formula, symmetry, functional, result
Au2Cu3NiSn2, "Amm2, #38", PBEsol, Debye temperature from elastic constants 203.0 K
CsGeH, "P21/m, #11", r2SCAN, softest optical mode frequency at q = 0 (negative if unstable) 48.70 cm^-1